Computed values

Calculations on gaseous RuF3(NH2)⁺ (doublet, cation of: amidotrifluororuthenium) with ωB97M-V//ωB97X-D3(BJ) yield an E$_{elec}$(S = 3/2) − E$_{elec}$(S = 1/2) of 0.48 eV. With ωB97M-V//ωB97X-D3(BJ), we obtain for gaseous TiMeF⁻ (doublet, anion of: fluoro(methyl)titanium) an E$_{elec}$(S = 3/2) − E$_{elec}$(S = 1/2) of 0.30 eV. With B2GP-PLYP-D3(BJ)//ωB97X-D3(BJ), we obtain for gaseous PtO⁻ (doublet, anion of: platinum monoxide) an E$_{elec}$(S = 3/2) − E$_{elec}$(S = 1/2) of 0.27 eV. Calculations on gaseous TaCl2(NMe2)⁻ (doublet, anion of: dichloro(dimethylamido)tantalum) with B2GP-PLYP-D3(BJ)//ωB97X-D3(BJ) (remark: a ground state's spin is unsure) yield an E$_{elec}$(S = 3/2) − E$_{elec}$(S = 1/2) of 0.20 eV. With r2SCAN-D4//ωB97X-D3(BJ), we obtain for gaseous IrCl3⁺ (doublet, cation of: iridium trichloride) (remark: a ground state's spin is unsure) an E$_{elec}$(S = 3/2) − E$_{elec}$(S = 1/2) of 0.00 eV. With B2GP-PLYP-D3(BJ)//ωB97X-D3(BJ), we obtain for gaseous Hf(NH3)⁺ (doublet, cation of: amminehafnium) (remark: spin-contaminated) an E$_{elec}$(S = 3/2) − E$_{elec}$(S = 1/2) of 0.47 eV. With PBE0-D3(BJ)//ωB97X-D3(BJ), we obtain for gaseous RhF3⁻ (doublet, anion of: rhodium trifluoride) (remark: a ground state's spin is unsure) an E$_{elec}$(S = 3/2) − E$_{elec}$(S = 1/2) of 0.00 eV. With PBE0-D3(BJ)//ωB97X-D3(BJ), we obtain for gaseous RhBr⁻ (doublet, anion of: rhodium monobromide) an E$_{elec}$(S = 3/2) − E$_{elec}$(S = 1/2) of 0.06 eV. Calculations on gaseous W(CO)2(NH3)⁻ (doublet, anion of: amminedicarbonyltungsten) with B2GP-PLYP-D3(BJ)//ωB97X-D3(BJ) yield an E$_{elec}$(S = 3/2) − E$_{elec}$(S = 1/2) of 0.37 eV. Calculations on gaseous RuCp (name: (cyclopentadienyl)ruthenium) with B2GP-PLYP-D3(BJ)//ωB97X-D3(BJ) yield an E$_{elec}$(S = 3/2) − E$_{elec}$(S = 1/2) of 0.43 eV. Calculations on gaseous RuF4⁺ (doublet, cation of: ruthenium tetrafluoride) with B2GP-PLYP-D3(BJ)//ωB97X-D3(BJ) (remark: a ground state's spin is unsure) yield an E$_{elec}$(S = 3/2) − E$_{elec}$(S = 1/2) of 0.13 eV. Calculations on gaseous CrCl4⁺ (doublet, cation of: chromium tetrachloride) with B2GP-PLYP-D3(BJ)//ωB97X-D3(BJ) (remark: spin-contaminated) yield an E$_{elec}$(S = 3/2) − E$_{elec}$(S = 1/2) of 1.50 eV. With PBE0-D3(BJ)//ωB97X-D3(BJ), we obtain for gaseous ZrMe2⁻ (doublet, anion of: dimethylzirconium) an E$_{elec}$(S = 3/2) − E$_{elec}$(S = 1/2) of 0.26 eV. With ωB97M-V//ωB97X-D3(BJ), we obtain for gaseous Ti(OtBu) (name: (tert-butoxo)titanium) (remark: a ground state's spin is unsure) an E$_{elec}$(S = 3/2) − E$_{elec}$(S = 1/2) of 0.09 eV. Calculations on gaseous TaOCl⁻ (doublet, anion of: chlorooxotantalum) with r2SCAN-D4//ωB97X-D3(BJ) yield an E$_{elec}$(S = 3/2) − E$_{elec}$(S = 1/2) of 0.23 eV. Calculations on gaseous Ru(OMe)2⁺ (doublet, cation of: dimethoxoruthenium) with r2SCAN-D4//ωB97X-D3(BJ) (remark: a ground state's spin is unsure) yield an E$_{elec}$(S = 3/2) − E$_{elec}$(S = 1/2) of -0.07 eV. With ωB97M-V//ωB97X-D3(BJ), we obtain for gaseous NiI(NH2)⁺ (doublet, rearranged, cation of: amidoiodonickel) (remark: a ground state's spin is unsure) an E$_{elec}$(S = 3/2) − E$_{elec}$(S = 1/2) of 0.25 eV. Calculations on gaseous W(CO)3⁺ (doublet, cation of: tricarbonyltungsten) with r2SCAN-D4//ωB97X-D3(BJ) yield an E$_{elec}$(S = 3/2) − E$_{elec}$(S = 1/2) of 0.43 eV. Calculations on gaseous RuHCl3⁻ (doublet, anion of: trichlorohydridoruthenium) with B2GP-PLYP-D3(BJ)//ωB97X-D3(BJ) (remark: a ground state's spin is unsure; spin-contaminated) yield an E$_{elec}$(S = 3/2) − E$_{elec}$(S = 1/2) of 0.01 eV. Calculations on gaseous Mo(CO)2⁻ (doublet, anion of: dicarbonylmolybdenum) with r2SCAN-D4//ωB97X-D3(BJ) yield an E$_{elec}$(S = 3/2) − E$_{elec}$(S = 1/2) of 0.27 eV. With PBE0-D3(BJ)//ωB97X-D3(BJ), we obtain for gaseous MoCpH(CO)⁺ (doublet, cation of: carbonyl(cyclopentadienyl)hydridomolybdenum) an E$_{elec}$(S = 3/2) − E$_{elec}$(S = 1/2) of 0.20 eV. Calculations on gaseous Ta(NMe2)2 (name: bis(dimethylamido)tantalum) with B2GP-PLYP-D3(BJ)//ωB97X-D3(BJ) yield an E$_{elec}$(S = 3/2) − E$_{elec}$(S = 1/2) of 0.41 eV. With r2SCAN-D4//ωB97X-D3(BJ), we obtain for gaseous RhCp(NCMe)⁻ (doublet, anion of: (acetonitrile)(cyclopentadienyl)rhodium) an E$_{elec}$(S = 3/2) − E$_{elec}$(S = 1/2) of 0.87 eV. Calculations on gaseous RhO3 (name: rhodium trioxide) with B2GP-PLYP-D3(BJ)//ωB97X-D3(BJ) yield an E$_{elec}$(S = 3/2) − E$_{elec}$(S = 1/2) of 0.67 eV.